DFT results

ZrPdAgAl (F-43m, cubic) by DFT-r2SCAN => plasma frequency ωp 3.92 eV, vF,rms 5.30 ×10⁵ m/s, figure of merit ρ0λ 17.4 ×10⁻¹⁶ Ω m²
NH4MgPO4·6H2O (Pmn21) by r²SCAN+rVV10 => average Bader charge of N -1.20 e, average Bader charge of H 0.61 e, average Bader charge of Mg 1.78 e, average Bader charge of P 3.86 e, average Bader charge of O -1.42 e
C17H18O2 (P21) by r²SCAN+rVV10 => a-axis electron effective mass 3.8 mₑ, conduction-band effective mass normal to the (001) plane 23 mₑ, effective electron mass in the b direction 26 mₑ
KScGeCl6 (P-31c) by r²SCAN+rVV10 shifted to the HSE06 gap => E_onset (direct absorption, α = 1/μm) 4.39 eV, calculated absorption onset relative to the band gap 0.00 eV, E_onset (direct absorption, α = 10/μm) 4.39 eV, α at 589 nm (direct transitions only) 0.00 per μm, ideal PCE at 0.5 μm absorber thickness (direct transitions only) 0.0 %
LiAl(SeO4)2 (C2/m, monoclinic) by DFT-r2SCAN => effective electron mass in the b direction 0.42 mₑ, electron effective mass me* at 19° from a 0.74 mₑ, effective mass of electrons at an angle of 19° to the normal of the ab plane 0.85 mₑ
Zr3Fe4As4 (Pm, monoclinic) by DFT-r2SCAN (remark: metallic, and in good metals electrons carry most of the heat) => Pugh ratio (K/G) 1.89, longitudinal wave velocity 5.32 km/s, shear sound velocity 2.97 km/s, Debye velocity 3.30 km/s, Debye temperature 383 K, κ_min 0.95 W/m·K
Ti2AuAl (P4/mmm) by DFT-r2SCAN => Fermi-level DOS including spin-orbit effects 0.53 per eV per atom
AgAsS2 (C2/c, monoclinic) by r²SCAN with spin–orbit coupling => spin splitting of the valence band 0.00 meV, spin-splitting parameter α of the valence band 0.00 eV Å, magnitude of the conduction-band spin splitting 0.00 meV, spin-splitting strength α in the conduction band 0.00 eV Å
Ho2Si4CN6 (P21/c, monoclinic) by DFT-r2SCAN => mean Ho Bader volume 14.0 Å^3, mean Si Bader volume 3.4 Å^3, mean C Bader volume 17.1 Å^3, mean N Bader volume 15.3 Å^3
NaAgCO3 (C2/c, monoclinic) by DFT-r2SCAN => mean atomic volume 12.7 Å³/atom
CoRhF6 (C2, monoclinic) by r²SCAN+U => band gap pressure coefficient -29.2 meV/GPa, calculated band-gap deformation potential dE_g/d ln V 1.99 eV, calculated direct-gap volume deformation potential aV 1.27 eV, normalized volume derivative of the magnetic moment, (V/M)(dM/dV) 0.01, modulus of hydrostatic compression 68.3 GPa
K3Mg2SnCl9 (P-3m1, trigonal) by r²SCAN with spin–orbit coupling => spin splitting of the valence band 0.00 meV, spin-splitting parameter α of the valence band 0.00 eV Å, magnitude of the conduction-band spin splitting 0.00 meV, spin-splitting strength α in the conduction band 0.00 eV Å